DFT results

rhombohedral PbCdSeTe (space group R3m, #160), at a (0001) biaxial strain of -0.5% by PBE -> lattice constant a 4.331 Å, lattice constant c 21.46 Å
monoclinic HfPtSe2Te2 (space group Pm, #6), sheet, thickness of 2 layers by PBE+D3(BJ) -> density of states within about 0.2 eV of the Fermi level 0.241 states/eV per atom
trigonal InGaNAs (space group P3m1, #156) by PBE -> density of states within about 0.2 eV of the Fermi level 0.114 states/eV per atom
tetragonal HfNbC2 (110) (space group P4/mmm, #123), 6.9 Å slab by SevenNet-0 (machine-learned potential) -> surface energy 1.8 J/m²
rhombohedral LaY3Zr4O14 (space group R-3m, #166) by HSE06@PBE -> theoretical band gap 4.9 eV
tetragonal ordered KBr0.5Cl0.5 (space group P4/mmm, #123), neutral chlorine antisite on the bromine site, 32-atom supercell, elemental reference states by LDA (remark: doubtful: it includes the strain energy of another functional's geometry) -> defect formation energy -0.2 eV
rhombohedral ordered Mg0.4Zn0.6O (space group R3m, #160), nitrogen dopant on an oxygen site (site 4 of 5), 6.67% N substitution by PBE (remark: doubtful: the moment doesn't fit the electron count, so bands are partly filled on this k-mesh) -> net spin moment of the cell 0.750 μB, largest spin moment on one atom 0.247 μB
monoclinic CaMg2I6 (space group C2/m, #12), sheet, thickness of 2 layers by PBE+D3 -> ionization potential 6.4 eV
hexagonal NaPt2Se3 (space group P6_3mc, #186) by PBEsol -> energy of formation -0.6 eV per atom
NiAl, (110) film, ~8 Å thick, outermost Al replaced by Mn by LDA -> density of states within about 0.2 eV of the Fermi level 0.650 states/eV per atom, spin polarisation near the Fermi level -12.06 %, largest spin moment on one atom 3.415 μB
hexagonal TaW2N3 (space group P-6m2, #187) by PBE -> density of states within about 0.4 eV of the Fermi level 0.457 states/eV per atom
orthorhombic ordered Ga0.2Al0.8Sb (100) (space group Imm2, #44), 4.4 Å slab by PBEsol -> electron affinity 3.8 eV
trigonal CuAlNCl (11-20) (space group P3m1, #156), 6.5 Å slab by SevenNet-l3i5+D3(BJ) (machine-learned potential) -> surface energy 1.1 J/m²
hexagonal MoSeTe (space group P6_3mc, #186), sheet, thickness of 3 layers by LDA (remark: doubtful) -> electron affinity 5.4 eV
Al2AsSb (space group P3m1) by MACE-MPA-0 (machine-learned potential) -> volume 26 Å³ per atom
Sn3GeS7Se (space group P3m1) by PBEsol+D3 (remark: doubtful: it includes the strain energy of another functional's geometry) -> energy of mixing from Sn4S7Se and Ge4S7Se in the P3m1 structure 25.48 meV/atom
monoclinic ordered WSe0.5Te1.5 (space group C2/m, #12), sheet, 1L nanosheet by rev-vdW-DF2 -> energy of formation -0.1 eV per atom
orthorhombic Ta2NbGe6 (space group C222, #21) by PBEsol -> lattice constant a 4.937 Å, lattice constant b 8.551 Å, lattice constant c 6.753 Å
BiSbSe3, sheet by PBE -> mean distance to the nearest neighbour 2.816 Å, height between the outermost atoms 6.987 Å, lattice constant a 4.115 Å, lattice constant b 7.176 Å, mean distance from Se to its 3 nearest neighbours 2.904 Å
orthorhombic AlGaNAs (space group Pmm2, #25) by WC (remark: doubtful) -> density of states within about 0.4 eV of the Fermi level 0.149 states/eV per atom
rhombohedral ScVC2 (11-20) (space group R-3m, #166), 9.2 Å slab by PBE -> density of states within about 0.2 eV of the Fermi level 0.274 states/eV per atom
SnBiSbTe4 (space group R3m) by LDA -> energy of formation -0.2 eV per atom
Bi2SbGaTe6 (space group Cm), sheet, 1 layer by r²SCAN+rVV10 -> cleavage energy 0.3 J/m²
tetragonal Mn2Sb (100) (space group P4/nmm, #129), 3.9 Å slab by RPBE (remark: not the ground state; doubtful: it includes the strain energy of another functional's geometry) -> surface energy 0.8 J/m²
monoclinic In2Ga3AlAs6 (space group Cm, #8) by PBEsol -> energy of formation -0.3 eV per atom
SnHfO4 (space group Cmmm), neutral Sn vacancy, 24-atom cell by PBEsol -> mean outward shift of the defect site's first shell of neighbours 0.193 Å, largest shift of a host atom 0.540 Å
hexagonal Li3N (space group P6/mmm, #191), neutral lithium self-interstitial, Li-rich environment, 32 atoms per supercell by PET-OMat-S (machine-learned potential) -> defect formation energy 0.6 eV
cubic HgMnO3 (space group Pm-3m, #221), silver dopant on a mercury site, 25% Ag substitution by PBEsol -> net spin moment of the cell 10.98 μB, largest spin moment on one atom 2.411 μB
GeWO5 (space group Cm) by PBEsol -> mean distance from Ge to its 5 nearest neighbours 1.898 Å
TaC, (110) film, ~9 Å thick, outermost Ta replaced by V by PBEsol -> mean distance to the nearest neighbour 2.106 Å, height between the outermost atoms 7.740 Å, distance from a replaced site to the nearest atom of the rest of the film 1.991 Å
tetragonal ordered CoGe0.4Si0.6 (101) (space group P4/mmm, #123), 10.8 Å slab by PBEsol -> work function 4.9 eV
monoclinic Ir2PdCuB2 (space group Cc, #9), neutral iridium antisite on the boron site (next to 1 Cu, 4 Ir and 2 Pd), supercell size: 24 atoms by PBE -> mean outward shift of the defect site's first shell of neighbours 0.217 Å, largest shift of a host atom 0.685 Å